Compound & Space group & Theory & N(E) within ~0.4 eV of E$_{F}$ [states/eV per atom] \\
\hline
Sn$_{2}$V$_{5}$Ti & No. 115 & r2SCAN meta-GGA & 1.303 \\
InNi$_{2}$La & No. 51 & AM05 & 0.682 \\